DFT results

According to r2SCAN+rVV10, a 3-layer WSe<sub>2</sub> structure ordered AbA, CaC, AcA from bottom to top (stacking listed bottom to top, anions in uppercase) has a lattice constant set equal to that of the freestanding monolayer of 3.303 angstrom.
At the rev-vdW-DF2 level, a 4-layer stack of BN in Ab Bc Cb Bc stacking (stacking listed bottom to top, anions in uppercase) (remark: not checked against measurements) shows a lattice constant set equal to that of the freestanding monolayer of 2.509 angstrom, an interlayer binding energy E<sub>b</sub> per interface of 21.03 meV/Å², an electrostatic potential offset between vacuum plateaus (top minus bottom) of 138.4 mV and an out-of-plane 2D polarization (positive upward) of 1.225 pC/m.